Computed values

When the reaction Mo(CO)6 → Mo(CO)5* + CO at a full inhibitor layer of benzotriazole (bound by benzotriazole + OH* → C6H4N3* + H2O; 2.1 per nm²) on a-SiO2 with an OH site density of 4.1 sites/nm² (surface cell area 1.45 nm²) is calculated with r²SCAN+rVV10 (remark: one patch of a glass that a learned potential made; the slab has a lower form), the partial charge of the reacting O atom at the transition state from Bader analysis is -1.48 e, the partial charge of the reacting Mo atom at the transition state from Bader analysis is 1.47 e and the partial charge of the reacting C atom at the transition state from Bader analysis is 1.15 e.